Calculated properties

When ZrGeO4 (P4/nbm) is calculated with DFT-PBE, the minimum optical phonon frequency ω_min at the Γ point (imaginary modes negative) is 138.3 cm-1, the average ε∞ is 5.119, the orientationally averaged refractive index in the long-wavelength limit is 2.262 and the optical birefringence (extraordinary minus ordinary) is 0.006.